Simulation summary

Y3Mn2C6 (space group P63/m) by r²SCAN => normalized volume derivative of the magnetic moment, (V/M)(dM/dV) 1.85, K 140 GPa
GdAgP4O12 (space group P21/c) by r2SCAN shifted to the HSE06 gap => refractive index in the long-wavelength limit 1.64, high-frequency dielectric constant ε∞ 2.69, refractive index n (λ = 589 nm) 1.65, long-wavelength birefringence 0.033, optical birefringence at 589 nm 0.035, Abbe number 78
W2Co3Ni3 (space group R32) by r²SCAN => normalized volume derivative of the magnetic moment, (V/M)(dM/dV) 11.7, K 242 GPa
La3Co2ScO9 (space group P-3m1) by r2SCAN+U => n(Sc 3d) per atom summed over filled states 1.3, DOS-weighted average of E − E_VBM over occupied Sc 3d states -3.25 eV, n(O 2p) per atom summed over filled states 4.9, DOS-weighted average of E − E_VBM over occupied O 2p states -2.56 eV
Al2Te3 (space group Cc) by r2SCAN+rVV10 => bulk elastic modulus 30 GPa
Ga4Al2Bi (space group C2/m) by r²SCAN => theoretical band gap with SOC 0.00 eV
La2US5 (space group Pnma) by r²SCAN => electron effective mass 1.20 m_e
TlPt2S3 (space group P-3m1) by r²SCAN => bulk elastic modulus 35 GPa